Simulation summary

* amorphous SiO2 slab bearing 4.1 OH per square nanometer of surface, band of the symmetric C-H stretch of CH2 bonded to C and N (one mode per cell) at the reacting site after the step (O)2Hf(NEtMe)2* + H2O → (O)2Hf(NEtMe)(OH)* + HNEtMe (earlier: Hf(NEtMe)4 binds at O-H and loses NEtMe as HNEtMe, then the grafted group loses NEtMe as HNEtMe to another O-H), 1.5 nm² supercell: rev-vdW-DF2 (remark: one small patch, and a learned potential made the glass; the product may have lower forms) mean length of the stretching bonds 1.108 Å